With r²SCAN, we obtain for Y4Ru3In [P4/mmm] a states at the Fermi level per eV per atom of its element (Y 4d) of 0.41, a states at the Fermi level per eV per atom of its element (Ru 4d) of 0.47, a states at the Fermi level per eV per atom of its element (In 5s) of 0.058 and a states at the Fermi level per eV per atom of its element (In 5p) of 0.45.

With r²SCAN, we obtain for Ba2YCu2InO7 [P4/mmm] an energy above hull of 56 meV/atom, a cohesive energy of 5.14 eV/atom and a density of 6.47 g/cm³.

Calculations on Ruddlesden–Popper Cr3Sr4O10 with r²SCAN+U yield a magnetic moment of 0.00 μB/atom.

With r²SCAN, we obtain for Sc2Au2Ga [P4/mbm] a colour CIELAB (L*) of 78, a colour CIELAB (a*) of 2, a colour CIELAB (b*) of -2 and a colour CIELAB (C*) of 3.

With r²SCAN, we obtain for In2Au2Sr [No. 129] a mean Bader charge (Sr) of 1.46 e, a mean Bader charge (Au) of -1.10 e and a mean Bader charge (In) of 0.37 e.

Calculations on Ru2DyP2 [No. 139] with r²SCAN yield an interband ε2 (0.5 eV) of 27, an interband ε2 (0.75 eV) of 23, an interband ε2 (1 eV) of 25, an interband ε2 (1.25 eV) of 21, an interband ε2 (1.5 eV) of 16 and an interband ε2 (2 eV) of 14.

With r²SCAN, we obtain for AgHfTeO6 [C2/c] a Curie Weiss temperature of -92 K.

With r²SCAN, we obtain for W5As4 [No. 87] a shear modulus of 99.8 GPa, a Young's modulus of 253 GPa, a Poisson ratio of 0.27, a density of 13.3 g/cm³, a hydrostatic bulk modulus of 183 GPa and a universal anisotropy index of 0.58.

With r²SCAN + SOC, we obtain for Na2Al2O7B2 [No. 9] a valence spin splitting of 2 meV and a conduction spin splitting of 0.00 meV.

With r²SCAN, we obtain for Ga2InAg [No. 12] a nearest neighbours (Ag–Ga) of 2.69 Å and a nearest neighbours (In–Ga) of 2.80 Å.

Calculations on C6H8Cl2CuN4 [No. 2] with r²SCAN+rVV10 yield a bulk over shear modulus of 2.32, a longitudinal sound speed of 3.71 km/s, a transverse sound speed of 1.94 km/s, a mean sound speed of 2.17 km/s, a Debye temperature of 297 K and a minimum lattice thermal conductivity of 0.89 W/(m K).

With r²SCAN + SOC, we obtain for RbAc2NpO6(O2) [P2/m] a valence spin splitting of 0.00 meV, a valence spin splitting coefficient α of 0.00 eV Å, a conduction spin splitting of 0.00 meV and a conduction spin splitting coefficient α of 0.00 eV Å.

Calculations on YF3 [No. 63] with r²SCAN + SOC yield a valence spin splitting of 0.00 meV, a valence spin splitting coefficient α of 0.00 eV Å, a conduction spin splitting of 0.00 meV and a conduction spin splitting coefficient α of 0.00 eV Å.

With r²SCAN+U, we obtain for CrCu2K3Cl9 [No. 12] an electrons per atom (filled shells, Cl 3p) of 5.6 and a band centre from the Fermi level (filled shells, Cl 3p) of -2.37 eV.

Calculations on Al6Ir5Fe [No. 65] with r²SCAN yield a unscreened plasma energy of free electrons of 4.99 eV, a least unscreened plasma energy over polarisations of 4.93 eV, a lowest plasmon of 23.97 eV, a sunlight absorbed by an opaque piece of 50 %, a daylight through a 10 nm film of 33 % and a width of hyperbolic range of 0.00 eV.

Calculations on Ga2Au6Ge [No. 12] with r²SCAN yield a volume of 18.2 Å³/atom.

With r²SCAN, we obtain for CaPdTe [P63mc] an interband ε2 (3 eV) of 13 and an interband ε2 (5 eV) of 5.6.

With r²SCAN+rVV10, we obtain for C15H14N4O6 [P-1] an electron density of states mass of 13 m_e, an effective density of conduction states at 300 K of 1.1e+21 per cm³, a distance to the next conduction band of 0.00 eV, a hole mass of 9.6 m_e, a hole density of states mass of 9.0 m_e and an effective density of valence states at 300 K of 6.8e+20 per cm³.

Calculations on CsAg2YBr6 [R3] with r²SCAN+rVV10 yield an energy above hull of 56 meV/atom, a cohesive energy of 3.45 eV/atom and a density of 4.79 g/cm³.

Calculations on FrRbCu2Po2 [Cm] with r²SCAN+rVV10 yield a theoretical least direct gap of 0.18 eV and a theoretical band gap with spin-orbit coupling of 0.00 eV.

With r²SCAN, we obtain for La7VO7Se5 [Cmcm] a magnetic moment of 0.10 μB/atom.

With r²SCAN, we obtain for BiRhY4 [No. 11] a states at the Fermi level of 0.72 per eV per atom.

Calculations on Zn2Au3Ag2 [No. 71] with r²SCAN yield a states at the Fermi level per eV per atom of its element (Ag 4d) of 0.043, a states at the Fermi level per eV per atom of its element (Au 5d) of 0.071 and a states at the Fermi level per eV per atom of its element (Zn 3d) of 0.004.

With r²SCAN, we obtain for Al3PdSr3Si2 [No. 189] a quadrupole coupling size (Pd) of 31.3 MHz, a highest NQR line (Pd) of 9.38 MHz, a field gradient Vzz (Al) of -1.54 ×10²¹ V/m², a field gradient's asymmetry (Al) of 0.23, a quadrupole coupling size (Al) of 5.46 MHz and a highest NQR line (Al) of 1.62 MHz.

Calculations on UCu2Ba2Te5 [No. 12] with r²SCAN+rVV10 yield a nearest neighbours (Cu–Te) of 2.59 Å, a nearest neighbours (U–Te) of 3.04 Å and a nearest neighbours (Ba–Te) of 3.38 Å.

With r²SCAN, we obtain for Au3Sb2 [No. 164] a width of hyperbolic range of 0.00 eV and a mean interband ε2 from 800 to 2500 nm of 51.

With r²SCAN shifted to the HSE06 gap, we obtain for wurtzite-stannite CdCu2GeS4 [No. 31] a refractive index at long wavelengths of 2.64, an electronic permittivity of 6.95, a refractive index at 589 nm of 2.90, a birefringence at long wavelengths of 0.096, a birefringence at 589 nm of 0.209 and an onset of direct absorption at 1 per μm of 1.77 eV.

With r²SCAN, we obtain for SnPt2 [No. 139] a states at the Fermi level per eV per atom of its element (Pt 5d) of 0.24, a states at the Fermi level per eV per atom of its element (Sn 5s) of 0.079 and a states at the Fermi level per eV per atom of its element (Sn 5p) of 0.32.

When S (orthorhombic, Fddd) is measured, the band gap is 2.6 eV. With r²SCAN + SOC, we obtain for S [No. 70] a r2SCAN gap with the coupling of 1.79 eV.

With HSE, we obtain for BiCrSbO6 [P42nm] a sizes of the largest moments within atomic spheres (Cr) of 2.43 μB, a sizes of the largest moments within atomic spheres (O) of 0.11 μB and a sizes of the largest moments within atomic spheres (Bi) of 0.11 μB.

Calculations on Sc4SiS3 [I4/mmm] with r²SCAN (remark: metallic, and in good metals electrons carry most of the heat) yield a bulk over shear modulus of 1.46, a longitudinal sound speed of 7.37 km/s, a transverse sound speed of 4.41 km/s, a mean sound speed of 4.88 km/s, a Debye temperature of 550 K and a minimum lattice thermal conductivity of 1.3 W/(m K).

Calculations on In2NiZr [No. 63] with r²SCAN yield a states at the Fermi level of 0.43 per eV per atom.